| Compound | Theory | Remark | Enthalpy of reaction at 298 K [kJ mol⁻¹] | Reaction free energy at 298 K and 1 bar [kJ mol⁻¹] | Reaction free energy at 500 K and 1 bar [kJ mol⁻¹] | Reaction free energy at 700 K and 1 bar [kJ mol⁻¹] |
|---|---|---|---|---|---|---|
| the gas-phase reaction ZrI4 + HF → ZrFI3 + HI | ωB97M-V//PBE0-D3(BJ) | not checked against measurements | -38.8 | -46 | -52 | -59 |